Q: What does HSE06-D3(BJ)//r2SCAN+rVV10 give for the reaction PH3(g) → PH2* + H* (dissociative adsorption; PH2 goes to the Ga atom and H to the Ge atom) at the two atoms of one dimer (bare Ge and bare Ga) on 2×1-reconstructed clean Ge(001) (surface supercell of 2.56 nm²) (remark: r2SCAN+rVV10 missed its lab check on barriers; the adsorbed state is at another site)?
A: The barrier height referenced to the adsorbed state is 1.35 eV.

Q: What does r2SCAN on r2SCAN+rVV10 geometries give for reacted F2 (split into FH2N (with NH2 from the slab, with no bond to the surface) and F (on Si)) on β-Si3N4(0001) slab terminated by 6.0 NH2 and 6.0 NH per square nanometer of surface (adsorbed at a surface density of 0.67 × 10¹⁴ per cm²) (remark: other products may be lower)?
A: The adsorbate-induced VL shift vs. the surface before adsorption is 0.63 eV.